HSE12 gives Nb2WTiSi4 (#25) a D(E) averaged from about 0.2 eV below to about 0.2 eV above EF of 0.275 states/eV per atom.

optB88-vdW gives Ir2PdGa3 (#123) (+4.5% shear strain between [100] and [001]) a D(E) averaged from about 0.2 eV below to about 0.2 eV above EF of 0.260 states/eV per atom, a strain energy per atom of 2.833 meV/atom and a shear stress of 1.516 GPa.

hybrid DFT (HSE06) gives LaCoZnGa2 (#119) a D(E) averaged from about 0.2 eV below to about 0.2 eV above EF of 0.364 states/eV per atom, a spin polarisation of the electronic states near the Fermi level of -5.54 %, a Voigt–Reuss–Hill shear modulus of 56.61 GPa, a Hill-averaged Young's modulus of 137.3 GPa, a single-crystal elastic constant C11 of 160.7 GPa and a single-crystal elastic constant C12 of 26.57 GPa.

DFT (LDA) predicts that CaNiPb (P4/nmm) has a D(E) averaged from about 0.2 eV below to about 0.2 eV above EF of 0.757 states/eV per atom.

WC gives ScIrAg6 (#225) (on the lattice of ScIrRh6) (remark: doubtful) a D(E) averaged from about 0.2 eV below to about 0.2 eV above EF of 0.506 states/eV per atom.

AM05 predicts that Pd (palladium) (+0.8% biaxial strain in the (110) plane) has a D(E) averaged from about 0.2 eV below to about 0.2 eV above EF of 2.231 states/eV per atom, an average electron speed at the Fermi level of 2.961 10⁵ m/s, an intraband plasma frequency ωp (isotropic average) of 7.441 eV, a product of resistivity and electron mean free path, averaged over directions of 4.068 10⁻¹⁶ Ω m², a strain energy per atom of 1.530 meV/atom and an average in-plane stress (tensile positive) of 2.185 GPa. As measured, unstrained Pd (Fm-3m) has a plasma energy of 6.5 eV (crystalline, Drude fit).

DFT (LDA) gives BaCu3O4 (Cmmm) (+4.5% uniaxial strain along [001]) a D(E) averaged from about 0.2 eV below to about 0.2 eV above EF of 0.398 states/eV per atom and a largest atomic spin magnetic moment of 0.000 Bohr magnetons.

AM05 gives CuGeBi (P3m1) a D(E) averaged from about 0.2 eV below to about 0.2 eV above EF of 0.361 states/eV per atom and an average electron speed at the Fermi level of 9.535 10⁵ m/s.

HSE12s predicts that NbPt2Zn3 (#123) (on the lattice of NbNi2Zn3) has a D(E) averaged from about 0.2 eV below to about 0.2 eV above EF of 0.227 states/eV per atom.

hybrid DFT (HSE06) gives CaCo2Si2 (#139) (+3% uniaxial strain along [110], other dimensions held) a D(E) averaged from about 0.2 eV below to about 0.2 eV above EF of 0.222 states/eV per atom, a strain energy per atom of 11.19 meV/atom and a tension-positive uniaxial stress of 7.880 GPa.

DFT-PBEsol gives Mn3Mo (#71) (-2.4% biaxial strain in the (001) plane, other dimensions held) a D(E) averaged from about 0.2 eV below to about 0.2 eV above EF of 1.457 states/eV per atom, an average electron speed at the Fermi level of 2.458 10⁵ m/s, a spin polarisation of the electronic states near the Fermi level of 43.34 %, a largest atomic spin magnetic moment of 1.333 Bohr magnetons, a strain energy per atom of 25.83 meV/atom and an average in-plane stress (tensile positive) of -15.03 GPa.

DFT (r2SCAN) predicts that InGaTe (P3m1) (+2% uniaxial strain along [0001]) has a D(E) averaged from about 0.2 eV below to about 0.2 eV above EF of 0.312 states/eV per atom, an average electron speed at the Fermi level of 8.521 10⁵ m/s, a strain energy per atom of 1.210 meV/atom and a tension-positive uniaxial stress of 0.606 GPa.

hybrid DFT (HSE06) gives ordered V3W0.5Mo0.5 (#38) a D(E) averaged from about 0.2 eV below to about 0.2 eV above EF of 1.004 states/eV per atom.

HISS gives Sc2PBi (#194) (+1% biaxial strain in the (11-20) plane) a D(E) averaged from about 0.2 eV below to about 0.2 eV above EF of 0.196 states/eV per atom, a strain energy per atom of 2.291 meV/atom and an average in-plane stress (tensile positive) of 1.599 GPa.

LDA (VWN)+SOC gives NbPt2 (#227) a D(E) averaged from about 0.2 eV below to about 0.2 eV above EF of 1.214 states/eV per atom.

rMS-RPBEl gives W2Nb (#63) (+2.4% biaxial strain in the (100) plane) a D(E) averaged from about 0.2 eV below to about 0.2 eV above EF of 0.460 states/eV per atom.

OFR2 gives Mg3Pd2CuGa3 (#189) a D(E) averaged from about 0.2 eV below to about 0.2 eV above EF of 0.360 states/eV per atom.

DFT (LDA) predicts that InAl2P2Bi (#156) (on the lattice of InAl2P2Sb) has a D(E) averaged from about 0.2 eV below to about 0.2 eV above EF of 0.225 states/eV per atom.

hybrid DFT (HSE06) predicts that AlB2-type ScZn2 has a D(E) averaged from about 0.2 eV below to about 0.2 eV above EF of 0.507 states/eV per atom and an average electron speed at the Fermi level of 6.077 10⁵ m/s.

DFT (r2SCAN) gives BaZnCd3 (I4mm) (on the lattice of BaZnIn3) a D(E) averaged from about 0.2 eV below to about 0.2 eV above EF of 0.670 states/eV per atom.

BEEF-vdW gives HfNb3CN3 (#221) a D(E) averaged from about 0.2 eV below to about 0.2 eV above EF of 0.491 states/eV per atom.

DFT-PBEsol gives In3GaBi4 (P-4m2) a D(E) averaged from about 0.2 eV below to about 0.2 eV above EF of 0.130 states/eV per atom.

WC gives B2 AuMg (Pm-3m) (+2.25% biaxial strain in the (001) plane, other dimensions held) a D(E) averaged from about 0.2 eV below to about 0.2 eV above EF of 0.287 states/eV per atom, an average electron speed at the Fermi level of 13.54 10⁵ m/s, a strain energy per atom of 9.730 meV/atom and an average in-plane stress (tensile positive) of 3.963 GPa.

hybrid DFT (HSE06) gives La4GaPS2 (P2/m) (on the lattice of Y4GaPS2) a D(E) averaged from about 0.2 eV below to about 0.2 eV above EF of 0.267 states/eV per atom.